{"compound": "amorphous SiBCN network in which 8% of the atoms are hydrogen (simulation cell Si28B24N54C8H10)", "system": "reaction B-N + NH3 → B-NH2 + H-N of one molecule with one B-N bond, at one 1.46 Å bond picked for a low transition state, with the attacked B bonded to 1 N and 2 C, and the leaving N to 1 B and 2 Si at angles of 98° and 130° to the bond, in the product", "method": "r2SCAN+rVV10", "remark": "the glass is a bond-switching model; the attacked bond doesn't fully break", "distance from the attacked B to the leaving N [Å]": 1.64, "distance from the attacked B to the molecule's N [Å]": 1.50, "distance from the molecule's N to the transferred H [Å]": 2.31, "distance from the leaving N to the transferred H [Å]": 1.03}